Calculated properties

## Si (silicon), substitutional niobium (Nb$_\text{Si}$), charge state -1, 2 unpaired electrons
r2SCAN + T-matrix results
remark: not checked against measurements; leaves out scattering by the defect's spin or reorientation
phonon frequency at the scattering resonance: 2.4 THz